Simulation summary

Compound	Space group	System	Functional	Remark	Result
SiOCH, modeled as methylated amorphous SiO2 with 2.8 Si-CH3 and 1.4 OH per nm²	-	reaction O-H* + AlEt3 → O-AlEt2* + C2H6 (AlEt3 = triethylaluminium) at a full inhibitor layer of (dimethylamino)trimethylsilane (bound by SiMe3(NMe2) + H* → SiC3H9* + C2H7N; 0.7 per nm²), cell footprint 1.45 nm², gas pressure set to 10 Pa	transition-state theory on HSE06-D3(BJ)//r²SCAN+rVV10	not checked against measurements; one patch of a glass that a learned potential made; the slab may have a lower form; with estimated vibrations	Arrhenius activation energy at 250 °C, relative to the adsorbed state 1.31 eV; log10 of the first-order rate constant for reaction of the adsorbed species, in s⁻¹, at 250 °C 0.5; log10(k_−1/s⁻¹) for the reverse step at 250 °C -8.8; Arrhenius activation energy for desorption of the gaseous product at 250 °C 0.27 eV; log10 k in s⁻¹ for the product desorption step at 250 °C 12.3; decadic logarithm of the reaction probability per incident molecule at 250 °C -11.6
V_O defect in amorphous Ga2O3	-	sample mean, EF at the conduction-band edge, referenced to ½O2	HSE06 hybrid DFT	a learned potential made the glass; not checked against measurements	formation energy at the most stable site in charge state +2 3.48 eV; formation energy at the most stable site in charge state 0 2.84 eV
the reaction CH4* → CH3* + H* on Si-terminated TiSi(210) (axes b < c < a)	-	-	harmonic transition-state theory on RPBE//rev-vdW-DF2	the reactant is unbound in this method, so this means little	200 °C forward rate constant, log10(k/s⁻¹) -0.2; 300 °C forward rate constant, log10(k/s⁻¹) 1.9; 400 °C forward rate constant, log10(k/s⁻¹) 3.4
gaseous As(O)H2⁻	-	singlet, anion of: dihydridooxoarsenic	ωB97X-D3(BJ)	-	zero-point energy correction 0.445 eV
surface reaction Ru(CO)4(ads) + O(ads) → Ru(CO)3(ads) + CO2(ads) on Ru(0001)	-	-	RPBE//rev-vdW-DF2	this method puts whole depositions too far uphill	ΔE of reaction with adsorbates at infinite separation 0.77 eV
Cl/Si(100)-(2×1) with Cl-Si-Si-Cl dimers	-	etch step (*Si)2(*SiCl)SiCl + H2O(g) → (*Si)2(*SiCl)Si(OH) + HCl(g) (H2O replacing Cl), 1.18 nm² surface cell	transition-state theory on HSE06-D3(BJ)//r²SCAN+rVV10	r2SCAN+rVV10 missed its lab check on barriers	log10 of the forward rate per vacant site (s⁻¹) from the gas at a reactant partial pressure of 1 Torr and 25 °C -7.6; log10 of the forward rate per vacant site (s⁻¹) from the gas at a reactant partial pressure of 1 Torr and 250 °C -3.6; log10 of the forward rate per vacant site (s⁻¹) from the gas at a reactant partial pressure of 1 Torr and 600 °C -1.3; log₁₀ of the surface reaction rate constant k (s⁻¹) from the adsorbed state at 25 °C -1.7; log₁₀ of the surface reaction rate constant k (s⁻¹) from the adsorbed state at 250 °C 4.1; log₁₀ of the surface reaction rate constant k (s⁻¹) from the adsorbed state at 600 °C 7.1
pristine am-InGaZnO4 surface	-	surface Zn atom (bonded to 3 O, and to O of the adsorbate; 1.5 Å below the adsorbate-free surface's top heavy atom) beside intact adsorbed AlMe2(OiPr), 0.86 nm⁻² coverage	HSE06 ΔSCF on r²SCAN+rVV10 geometries	its lab check passed, but had no case like this; one small patch, and a learned potential made the glass	Zn 2p3/2 chemical shift referenced to the substrate's own Zn 2p3/2 line 0.08 eV
gaseous Si(NMe2)3(OEt)⁺	-	doublet, cation of: tris(dimethylamino)(ethoxy)silane	ωB97X-D3(BJ)	-	zero-point energy correction 8.770 eV
CH2N* decomposition to CH2* + N* on the N termination of ε-TaN(10-11)	-	-	rev-vdW-DF2	-	TS C···N distance (bond cleavage) 2.22 angstrom; abs(ν_imag) at the TS, rigid slab 318 1/cm; q_Bader(ads) at the TS -1.67 e; zero-point energy contribution to the forward activation barrier -0.07 eV
Zr(NMe2)4 adsorbed on amorphous HfO2 with 6.7 OH per nm²	-	adsorbed as the whole molecule, 0.84 per square nanometre	HSE06-D3//r²SCAN+rVV10	not checked against measurements; one small patch, and a learned potential made the glass; at best metastable, as a reacted form is lower in r2SCAN+rVV10; a bond of the surface opens	ΔE_ads (negative means binding) -2.20 eV
crystalline GaAs (F-43m) containing 6.25 Mg_Ga impurities per hundred Ga sites (1.4×10²¹ cm⁻³)	-	periodic charge-neutral doping, pristine r2SCAN lattice constants, SOC not included	TASK on r²SCAN geometries	not checked against measurements	ΔEV on doping (host-core aligned) 0.093 eV; retained spectral weight at the valence band maximum (VBM) 97 %; fraction of the valence band edge state on magnesium 0.6 %; CBM shift upon doping, with host-core alignment 0.197 eV; unfolded spectral weight of the conduction band minimum 90 %; Mg-projected weight of the conduction-band edge 0.2 %
GaN (wurtzite), Y content 33.3% of cation sites	-	(0001) monodomain film, in-plane biaxial strain -3%, a single quasi-random Ga32Y16N48 configuration	DFT-LDA	the same calculation in r2SCAN+rVV10 missed its lab check	effective piezoelectric coefficient d33,f of a clamped film along the film normal 3.87 pm/V
Ni(CH3CH(CH3)NCHCHNC(CH3)CH3)(iPr-dad) adsorbed on Ni/Si-terminated NiSi(111) precovered with 13.0 Si per nm²	-	1.54 nm² cell, iPr-dad: 1,4-diisopropyl-1,4-diazabutadiene	rev-vdW-DF2	this method missed its lab check on clean surfaces; the surface itself rearranges; the search may have missed a lower arrangement of the layer	formation energy referenced to solid Ni and gas-phase CH4, NH3 and H2 13.30 eV; change in adsorption energy relative to the clean surface (positive = weaker binding) 1.33 eV
oxygen vacancy after addition of 2 H in the near-interface region of Al2O3 (amorphous) on In2O3(001) (bixbyite)	-	5.2 angstroms inside the Al2O3 (amorphous) from interface 1	r2SCAN meta-GGA	one site in one model; a nearby site is lower; a lower state of another sort isn't counted; a lower structure may be missing; the passivant doesn't stay bonded at the defect; includes a wider rearrangement of the stack; not checked against measurements	binding energy (positive if bound) relative to 2 separate atoms of interstitial H 4.9 Å into the amorphous Al2O3 (Fermi level at the VBM of bixbyite In2O3) 1.16 eV
C6* chain scission to CCCC* and C2* on Rh(211)	-	chain-C6: a chain of bare carbon atoms	harmonic transition-state theory on optB88-vdW//rev-vdW-DF2	the same calculation in rev-vdW-DF2 missed its lab check on barriers	200 °C forward rate constant, log10(k/s⁻¹) 3.5; 300 °C forward rate constant, log10(k/s⁻¹) 5.3; 400 °C forward rate constant, log10(k/s⁻¹) 6.5; log10 of the reverse rate constant in s⁻¹ at 300 °C, per site at unit coverages -1.2
amorphous Si3N4 with surface densities of 4.3 NH2 and 4.3 NH per nm²	-	H2 adsorbed on a full inhibitor layer of benzenethiol (bound by PhSH + NH2* → C6H5S* + NH3; 3.4 per nm²), 1.16 nm² supercell	transition-state theory on rev-vdW-DF2//r²SCAN+rVV10	r2SCAN+rVV10 missed its lab check on layers' densities and losses; one patch of a glass that a learned potential made; the slab has a lower form	log10 of the first-order rate constant for molecular desorption in s⁻¹ at 150 °C 12.9; log10 of the first-order rate constant for molecular desorption in s⁻¹ at 250 °C 12.9; log10 of the first-order rate constant for molecular desorption in s⁻¹ at 350 °C 12.8; log10 of the first-order rate constant for molecular desorption in s⁻¹ at 450 °C 12.8
gaseous Sr(O2CH)2	-	name: bis(formato)strontium	ωB97M-V//ωB97X-D3(BJ)	not checked against measurements	vertical ionisation energy (VIE) 10.60 eV; IP_ad (cation rearranges during geometry optimization) 9.59 eV; adiabatic electron affinity Eea 0.29 eV; VDE (anion) 0.57 eV
otherwise clean Si(001)-2×1, with one C atom just under the site	-	reaction SiH2* → SiH* + H* (decomposition of an adsorbed fragment; the group's H moves to a surface Si atom that is bonded to its site) bridging neighbouring atoms of two dimers in one row (Si and Si), 2.36 nm² cell	rev-vdW-DF2//r²SCAN+rVV10	r2SCAN+rVV10 missed its lab check on barriers; a state with two lone dangling bonds may have a lower, spin-polarized form	activation barrier 0.39 eV; Ea,rev 0.71 eV
reaction MoCp(CO)2* → Mo(CO)2* + (Cp)* on Mo(111)	-	-	harmonic transition-state theory on r²SCAN+rVV10//rev-vdW-DF2	the same calculation in rev-vdW-DF2 missed its lab check on barriers; DFT didn't follow the whole path	200 °C forward rate constant, log10(k/s⁻¹) -2.4; 300 °C forward rate constant, log10(k/s⁻¹) 0.4; 400 °C forward rate constant, log10(k/s⁻¹) 2.5; log10 of the reverse rate constant in s⁻¹ at 300 °C, per site at unit coverages 0.5
hydrogen atom adsorbed on the Al termination of Al3Ta(110)	-	hydrogen coverage of 1.4 nm⁻², most stable position	BEEF-vdW on rescaled rev-vdW-DF2 geometries	the same calculation in rev-vdW-DF2 missed its lab check on pure metals	chemisorption energy of hydrogen (reference: 0.5 H2 gas, exothermic negative) 0.13 eV
P21/c HfO2 with 12.5% of the cations replaced by Al, charge-balanced by O vacancies at 3.12% site concentration	-	on a (001) polar-phase template at -2% epitaxial strain, in its own energetically favored orientation, one Hf28Al4O62 quasirandom configuration	r²SCAN+rVV10	-	mean BEC of Al 3.37 e; mean BEC of Hf 5.04 e; mean BEC of O -2.49 e
the gas-phase dissociative electron attachment e⁻ + BMe2(AsH3) → BMe(AsH3)⁻ + CH3	-	-	r²SCAN-D4//ωB97X-D3(BJ)	not checked against measurements; the neutral has a lower form	0 K thermochemical threshold energy 3.24 eV
the reaction CoH(PF3)* → Co(PF3)* + H* on Co/Si-terminated CoSi(100)	-	-	harmonic transition-state theory on r²SCAN+rVV10//rev-vdW-DF2	the same calculation in rev-vdW-DF2 missed its lab check on barriers; the energy of spin polarization is rev-vdW-DF2's; the slab's lower magnetic state isn't used	log10 of the reverse rate constant in s⁻¹ at 300 °C, per site at unit coverages 12.5
alpha-As2Te3	C2/m	interstitial Zn, with the pure elements as reservoirs	HSE06 hybrid DFT	a lower state may be missing; not checked against measurements	ΔHf (EF = E_VBM + Eg/2) -0.03 eV; defect charge state q (EF at midgap) 2 e; ΔEf(q = +2) with the Fermi energy at the VBM -0.79 eV; ΔEf(q = 0) with the Fermi energy at the VBM 0.05 eV
excess Li atom in non-crystalline ZnSnO3	-	εF = Eg/2, referenced to the VBM	r²SCAN+rVV10 on r²SCAN geometries	not checked against measurements; a learned potential made the glass	charge state with the lowest formation energy 1 e
OH adsorption complex on clean Pt(111)	-	adsorbed as the whole molecule, 0.94 per square nanometre	vdW-DF2	the same calculation in r2SCAN+rVV10 missed its lab check	ΔE_ads (negative means binding) -2.14 eV
HexSH adsorbed on bare Cu(111)	-	coverage 0.67 per nm², intact	rev-vdW-DF2	-	shortest interfacial S-Cu bond, adsorbate S to substrate Cu 2.35 angstrom
Sr + Ag system (two neutral atoms in free space)	-	lowest-energy electronic solution found, classical scattering integral over the repulsive part of the pair potential, energy as ECM	scalar-relativistic PBE0	not checked against measurements	transport cross-section σtr at E = 100 eV 4.82 Å²; transport cross-section σtr at E = 300 eV 3.08 Å²; transport cross-section σtr at E = 1000 eV 1.77 Å²; transport cross-section σtr at E = 3000 eV 0.926 Å²
gas-phase electron-impact dissociative ionization Ga(OAc) + e⁻ → Ga⁺ + OAc + 2e⁻	-	-	CCSD(T)//ωB97X-D3(BJ)	not checked against measurements	0 K thermochemical threshold energy 10.74 eV
periodic (110) heterostructure of alternating B1-phase SrO and BaO layers	-	3 and 1 cation planes in turn, stress-free, space group Pmmm, pseudocubic axes a ≤ b	PBEsol on r²SCAN+rVV10 geometries	not checked against measurements	⟨Z*aa⟩ of Sr 2.47 e; ⟨Z*bb⟩ of Sr 2.47 e; mean Born effective charge Z*cc of Sr 2.44 e; ⟨Z*aa⟩ of Ba 2.69 e; ⟨Z*bb⟩ of Ba 2.69 e; mean Born effective charge Z*cc of Ba 2.86 e
hydroxyl-terminated wurtzite ZnO(0001) with bridging OH at a surface density of 5.6 nm⁻²	-	surface Zn atom (bonded to 4 O; 1.3 Å below the adsorbate-free surface's top heavy atom; one of 3 alike) beside reacted GaMe3 (split into C2H6Ga (on O) and CH3 (on Zn)), 0.92 nm⁻² coverage	HSE06 ΔSCF on r²SCAN+rVV10 geometries	its lab check passed, but had no case like this; the slab has an unscreened polarization field; the slab's own field lowers the top's lines by roughly 0.2 eV against the substrate's; its calibration, in a metal, may not carry over; other products may be lower	Zn 2p3/2 core ionization energy (relative to the vacuum level of the surface with no adsorbate, calibrated using one experimental peak) 1024.76 eV
chlorinated α-Al2O3(0001) (terminal Cl: 5.1 nm⁻², bridging OH: 5.1 nm⁻²)	-	etch step *AlCl + *OH + HF(g) + HF(g) → *AlCl-F + HF(g) + H2O(g) (HF turning OH into H2O, with a second HF as the proton's relay), 1.37 nm² surface cell	r²SCAN+rVV10	-	product Al-F bond length (new bond) 1.81 angstrom